Calculated properties

[TM] ScInAl [P-6m2, no. 187]: density of states within about 0.4 eV of the Fermi energy = 0.438 states/eV per atom
[SevenNet-0 (machine-learned potential)] YScZn6 [P4/mmm, no. 123], neutral point defect Y(Sc), 32-atom cell, μi = μi(pure element): formation energy = -0.03 eV